Computed values

Compound & Space group & System & Method & Remark & Result \\
\hline
Na2CuPS4 & I-42m & - & DFT-r2SCAN & - & lowest optical phonon at the zone centre (negative if imaginary) 73.76 cm⁻¹ \\
Na2PbOTe & P4/mmm, no. 123 & cell parameters taken from Na2CdOTe & DFT-PBEsol & doubtful & extinction coefficient at 193 nm 1.844 \\
KCuS & P-6m2, no. 187 & - & WC & - & mean electron effective mass 0.13 electron masses \\
AlSiO3 & P-31m, no. 162 & - & DFT-HSE06 & - & calculated band gap 6.8 eV \\
Be2Mg2OTe3 & P-4m2, no. 115 & - & DFT-PBEsol & - & lowest optical phonon at the zone centre (negative if imaginary) -496.8 cm⁻¹ \\
La3YS6 & P3m1, no. 156 & -1% isotropic strain within the (11-20) plane & r2SCAN50 & - & calculated band gap 5.5 eV \\
MoPt2Au & P4/mmm, no. 123 & cell parameters taken from MoPt2Cu & HSE12s & - & lowest optical phonon at the zone centre (negative if imaginary) 103.5 cm⁻¹ \\
K2GeH6 & Fm-3m, no. 225 & - & DFT-HSE06 & - & volume 14 Å³ per atom \\